Calculated properties

compound  functional  remark  distance to the nearest Mo atom (at the easiest hop's saddle) [Å]  height above the clean surface's outermost atom (at the easiest hop's saddle) [Å]  Bader charge (at the easiest hop's saddle) [e]  magnitude of its Hirshfeld spin moment (at the easiest hop's saddle) [μB]
single Ge adatom on the Mo(211) surface  r2SCAN+rVV10  the slab's magnetism may be an artefact  2.58  1.33  -0.43  0.01